Calculated properties

Crystal & Symmetry & System & Method & Remark & Result \\
\hline
biphosphammite (NH$_6$PO$_4$) & - & electrons as charge carriers & HSE06 + spin-orbit coupling & - & Seebeck coefficient at 300 K (doping 1e+18 per cm³) -409 μV/K; Seebeck coefficient at 300 K (doping 1e+19 per cm³) -218 μV/K; Seebeck coefficient at 300 K (doping 1e+20 per cm³) -71 μV/K \\
Ag$_2$W$_2$O$_7$ (silver tungsten oxide) & P$\bar{1}$ & electrons as charge carriers & r2SCAN + spin-orbit coupling & - & Seebeck coefficient at 300 K (doping 1e+18 per cm³) -638 μV/K; Seebeck coefficient at 300 K (doping 1e+19 per cm³) -439 μV/K; Seebeck coefficient at 300 K (doping 1e+20 per cm³) -243 μV/K; Seebeck coefficient at 300 K (doping 1e+21 per cm³) -67 μV/K \\
ordered ZrSe$_{0.5}$S$_{1.5}$ & Pmn2$_1$ & p-type transport & r2SCAN + spin-orbit coupling & The undoped crystal's own electrons and holes change the coefficient by 10 μV/K or more up to 10¹⁸ per cm³ at 900 K, and the second set's often at heavier doping and lower temperature too. Those values hang on the gap, and on giving electrons and holes the same relaxation time. r2SCAN usually makes a gap too narrow. HSE06 gives these bands a gap of 1.45 eV & Seebeck coefficient at 300 K (doping 1e+18 per cm³) 519 μV/K; Seebeck coefficient at 300 K (doping 1e+19 per cm³) 329 μV/K; Seebeck coefficient at 300 K (doping 1e+20 per cm³) 171 μV/K; Seebeck coefficient at 300 K (doping 1e+21 per cm³) 49 μV/K \\
BaCdPF & P4/nmm & p-type transport & r2SCAN + spin-orbit coupling & - & Seebeck coefficient at 300 K (doping 1e+18 per cm³) 595 μV/K; Seebeck coefficient at 300 K (doping 1e+19 per cm³) 398 μV/K; Seebeck coefficient at 300 K (doping 1e+20 per cm³) 208 μV/K; Seebeck coefficient at 300 K (doping 1e+21 per cm³) 46 μV/K \\
In2S3 & Imm2 & holes & HSE06 + spin-orbit coupling & - & Seebeck coefficient at 300 K (doping 1e+18 per cm³) 599 μV/K; Seebeck coefficient at 300 K (doping 1e+19 per cm³) 401 μV/K; Seebeck coefficient at 300 K (doping 1e+20 per cm³) 209 μV/K; Seebeck coefficient at 300 K (doping 1e+21 per cm³) 50 μV/K \\
rhombohedral ScF$_3$ & R$\bar{3}$c & electrons as charge carriers & HSE06 + spin-orbit coupling & - & Seebeck coefficient at 300 K (doping 1e+18 per cm³) -753 μV/K; Seebeck coefficient at 300 K (doping 1e+19 per cm³) -555 μV/K; Seebeck coefficient at 300 K (doping 1e+20 per cm³) -357 μV/K; Seebeck coefficient at 300 K (doping 1e+21 per cm³) -165 μV/K \\
Ag$_2$HgSI$_2$ & Cmc2$_1$ & p-type transport & HSE06 + spin-orbit coupling & - & Seebeck coefficient at 300 K (doping 1e+18 per cm³) 562 μV/K; Seebeck coefficient at 300 K (doping 1e+19 per cm³) 366 μV/K; Seebeck coefficient at 300 K (doping 1e+20 per cm³) 183 μV/K; Seebeck coefficient at 300 K (doping 1e+21 per cm³) 65 μV/K \\
CuInZrS3 & Cmcm & electrons & r2SCAN + spin-orbit coupling & The undoped crystal's own electrons and holes change the coefficient by 10 μV/K or more up to 10¹⁸ per cm³ at 600 K and up to 10¹⁹ at 900 K, and the second set's often at heavier doping and lower temperature too. Those values hang on the gap, and on giving electrons and holes the same relaxation time. r2SCAN usually makes a gap too narrow. HSE06 gives these bands a gap of 1.14 eV & Seebeck coefficient at 300 K (doping 1e+18 per cm³) -568 μV/K; Seebeck coefficient at 300 K (doping 1e+19 per cm³) -374 μV/K; Seebeck coefficient at 300 K (doping 1e+20 per cm³) -201 μV/K; Seebeck coefficient at 300 K (doping 1e+21 per cm³) -52 μV/K \\